Calculations on Cd₂Zn₂S₃Se (#35) (+3.6% [010] uniaxial strain, lateral dimensions fixed) with DFT (r2SCAN) (remark: without LO-TO splitting) yield a maximum zone-center phonon frequency (no LO-TO splitting) of 279 1/cm.
With PET-MAD-S 1.6 (machine-learned potential), we obtain for SnGe₅S₂Te₄ (#8) (under uniaxial strain of +2% in the [100] direction) (remark: without LO-TO splitting) a maximum zone-center phonon frequency (no LO-TO splitting) of 228 1/cm.
Calculations on TiNb₃ (#123) with PET-OMAD-S (machine-learned potential) (remark: without LO-TO splitting) yield a maximum zone-center phonon frequency (no LO-TO splitting) of 221 1/cm.
Calculations on TaVN₂ (#157) with DFT (PBEsol) (remark: without LO-TO splitting) yield a maximum zone-center phonon frequency (no LO-TO splitting) of 707 1/cm.
Calculations on MgAgAsO₄ (#63) with hybrid DFT (HSE06) (remark: without LO-TO splitting) yield a maximum zone-center phonon frequency (no LO-TO splitting) of 908 1/cm.
With PET-MAD-S 1.6 (machine-learned potential), we obtain for Be2CuInS4 (I-42m) (remark: without LO-TO splitting) a maximum zone-center phonon frequency (no LO-TO splitting) of 562 1/cm.
Calculations on L12 TaIr3 (Pm-3m) (at 8 GPa) with DFT (PBEsol) (remark: without LO-TO splitting) yield a maximum zone-center phonon frequency (no LO-TO splitting) of 189 1/cm.
Calculations on Ta2Si (I4/mcm) (+3% biaxial strain in the (001) plane) with DFT (r2SCAN) (remark: without LO-TO splitting) yield a maximum zone-center phonon frequency (no LO-TO splitting) of 461 1/cm.